Simulation summary

compound; symmetry; theory; mean B–neighbor distance (4 nearest neighbors) [angstrom]; mean Al–neighbor distance (4 nearest neighbors) [angstrom]
AlB3Sb2As2; Pm, no. 6; DFT (r2SCAN); 2.251; 2.430